C5Si4Zr [P3m1] by DFT-LDA (remark: doubtful) -> hole conductivity effective mass (directional harmonic mean) 0.745 mₑ
Cu3NbS4 [I-42m], constrained to the Cu3NbSe4 lattice by GGA-PBEsol -> compression modulus 36 GPa
Rb2BaZn2S4 [P-1], P-1 order with 50% unlike pairs by HSE -> theoretical energy gap 2.98 eV
C2N2Se3 [Pnma], pressure: 3 GPa by r2SCAN+D3(BJ) (remark: doubtful) -> hole conductivity effective mass (directional harmonic mean) 1.710 mₑ
Ag2AuNi [P4/mmm], pressure: 4.5 GPa by EAM (force field) -> cell volume per atom 15.2 A^3/atom
LiS [P6_3/mmc] by PET-OMat-S (machine-learned potential) -> cell volume per atom 16.4 A^3/atom
BaNiO3 [P6_3mc], (0001)-plane biaxial strain: +2.25% by AM05 -> theoretical minimum direct band gap 1.214 eV
Fe7Mn [Pmmm] by OFR2 -> electronic density of states near the Fermi level (within about 0.2 eV) 1.216 states/eV per atom, spin polarisation near the Fermi level 19.77 %, largest atomic spin magnetic moment 2.442 μB
tetragonal BaO3Ti [P4mm] by GGA-PBEsol -> average electron effective mass 0.59 mₑ; vs observed: electron mass = 6.5 m_e (n-type)
La3MgN [Pmmm] by GGA-PBEsol (remark: without LO-TO splitting) -> highest optical phonon frequency at Γ 331 cm-1
GaIn2Zr3 [P4/mmm] by GAM -> ΔEf -0.40 eV/atom
AuIn2Ni [P3m1] by DFT-LDA (remark: doubtful: it includes the strain energy of another functional's geometry) -> ΔEf 0.09 eV/atom